First-principles data

Crystal & Symmetry & Functional & E_form [eV/atom] \\
\hline
Mn-Al-Sn compound Mn₄Al₃Sn & P4/nmm & r2SCAN & -0.09 \\
La2Sb & I4/mmm & r²SCAN+rVV10 & -0.94 \\